First-principles data

## Heusler Co2MnSb (Fm-3m), at 3 GPa
DFT-LDA results
lowest optical phonon at the zone centre (negative if imaginary): 196.3 cm⁻¹

## MgScGa2 (P4/mmm, #123)
MACE-MPA-0 (machine-learned potential) results
remark: without LO-TO splitting
highest zone-center phonon frequency: 267 cm⁻¹